tetragonal (P42/nmc) HfO2:Li with Li at a cation-site fraction of 6.25% and compensating V_O at an O-site fraction of 4.69%, zero pressure, one Hf30Li2O61 SQS by DFT (PBEsol) (remark: the same calculation in r2SCAN+rVV10 missed its lab check; the tetragonal cell is distorted, and is tetragonal only on average) → average clamped static dielectric constant 28.6, lowest principal static κ at fixed strain 23.8, second-largest principal static permittivity at constant strain 28.0, maximum principal static dielectric constant, strain-clamped 34.0
anatase TiO2 co-doped with 1 La and 1 V on Ti sites per 16 formula units, lowest-energy configuration found, relaxed to zero stress, space group P1, parent anatase axes with a ≤ b, single domain at 0 K and constant strain by r²SCAN+rVV10 with PBEsol's Born charges and ε∞ (remark: this method missed its lab check; the cell is polar, so this may be a frozen ferroelectric's response) → average static dielectric constant 43.2, static dielectric tensor component εaa 54.6, static relative permittivity along the b axis 43.9, c-axis static dielectric constant 30.9
B1 MgO in which 2 Mg atoms are replaced by B and 2 O atoms by N, in 16 formula units, lowest arrangement found, stress-free, space group Cc, pseudocubic axes a ≤ b ≤ c, single domain at 0 K and fixed strain by DFT-LDA (remark: the same calculation in r2SCAN+rVV10 missed its lab check; the rock-salt cell is probably only metastable; r2SCAN+rVV10 misses the rise in permittivity seen in real (Be,Mg)O films) → average static dielectric constant 9.73, static dielectric tensor component εaa 9.03, static relative permittivity along the b axis 9.88, c-axis static dielectric constant 10.3
W-doped rutile TiO2 (2 W on Ti sites and 1 Ti vacancy per 16 formula units), lowest arrangement found, stress-free, space group Fmmm, the ideal rutile cell's axes a ≤ b, single domain at 0 K and fixed strain by r²SCAN+rVV10 with PBEsol's Born charges and ε∞ (remark: this method missed its lab check; functionals disagree on whether it's polar; undoped rutile TiO2 comes out much too soft) → average static dielectric constant 258, static dielectric tensor component εaa 192, static relative permittivity along the b axis 192, c-axis static dielectric constant 391
Hf0.5Zr0.5O2 (polar orthorhombic, No. 29) doped with Sc and Mo on 12.5% and 6.25% of the cation sites respectively, zero pressure, one Hf13Zr13Sc4Mo2O64 SQS by DFT (PBEsol) → average clamped static dielectric constant 26.0, static relative permittivity εr along the long axis a at constant strain 21.7, κ along b (static, fixed strain) 28.6, static k value along the polar c axis at fixed strain 27.7
anion-doped polar o-HfO2 with 1.56% of the anion sites occupied by C and 1.56% of the O sites vacant as charge compensation, no external stress, supercell composition Hf32CO62 by HSE06 hybrid DFT → average clamped static dielectric constant 22.0, static relative permittivity εr along the long axis a at constant strain 18.5, κ along b (static, fixed strain) 23.9, static k value along the polar c axis at fixed strain 23.7
rutile-structured TiO2 with Ti-site co-substitution of 3 Ta and 1 Li per 16-f.u. supercell, stress-free monoclinic cell (Cm), most stable ordering examined, axes of the rutile prototype with a ≤ b, constant-strain values for one domain at 0 K by DFT-LDA (remark: the same calculation in r2SCAN+rVV10 missed its lab check; the rutile cell can't hold a distortion that may lower it; functionals disagree on how polar it is; the cell is polar, so this may be a frozen ferroelectric's response; undoped rutile TiO2 comes out much too soft) → average static dielectric constant 299, static dielectric tensor component εaa 152, static relative permittivity along the b axis 152, c-axis static dielectric constant 590
Hf0.5Zr0.5O2 (polar orthorhombic, No. 29) doped with Ca and Ta on 3.12% and 6.25% of the cation sites respectively, zero pressure, one Zr15Hf14Ta2CaO64 SQS by HSE06 hybrid DFT → average clamped static dielectric constant 23.3, static relative permittivity εr along the long axis a at constant strain 20.2, κ along b (static, fixed strain) 25.5, static k value along the polar c axis at fixed strain 24.2
Al-substituted m-phase ZrO2 (P21/c), cation-site fraction 12.5%, compensating vacancies on 3.12% of the O sites, dopants clustered on neighbouring sites, no external stress, supercell composition Zr28Al4O62 by HSE06 hybrid DFT → average clamped static dielectric constant 19.5, lowest principal static κ at fixed strain 16.8, second-largest principal static permittivity at constant strain 18.6, maximum principal static dielectric constant, strain-clamped 23.1
P42/nmc tetragonal Hf0.5Zr0.5O2:(Sc,H), Sc on 3.12% of cation sites, H on 1.56% of anion sites, zero pressure, one Zr16Hf15ScO63H SQS by DFT-LDA (remark: the same calculation in r2SCAN+rVV10 missed its lab check; functionals disagree widely) → average clamped static dielectric constant 44.8, lowest principal static κ at fixed strain 19.6, second-largest principal static permittivity at constant strain 56.8, maximum principal static dielectric constant, strain-clamped 58.1
monoclinic (P21/c) HfO2 with Tm on 6.25% of the cation sites and compensating vacancies on 1.56% of the O sites, stress-free, one quasi-random Hf30Tm2O63 cell by r²SCAN+rVV10 → average clamped static dielectric constant 17.0, lowest principal static κ at fixed strain 14.2, second-largest principal static permittivity at constant strain 17.8, maximum principal static dielectric constant, strain-clamped 19.1
CaO:Mg (rock salt, 4 Mg_Ca in 16 f.u.), one special quasirandom structure, relaxed to σ = 0, space group Cm, pseudocubic a ≤ b ≤ c, single-domain, T = 0 K, constant strain by r²SCAN+rVV10 with PBEsol's Born charges and ε∞ (remark: this method missed its lab check) → average static dielectric constant 17.5, static dielectric tensor component εaa 16.7, static relative permittivity along the b axis 16.7, c-axis static dielectric constant 19.1